Computed values

We ran ωB97X-D3(BJ) on gaseous BH(iPr)2 (name: diisopropylborane) and found that its distance between the central B atom and a coordinating H atom is 1.210 angstrom, its distance between the central B atom and a coordinating C atom is 1.570 angstrom, its ∠C–B–C is 122 deg and its bond angle ∠(C–B–H) is 119 deg.